Computed values

Within PBEsol, Zr2PbO3 (space group P-6m2) is found to have an atomic volume of 14 Å3/atom.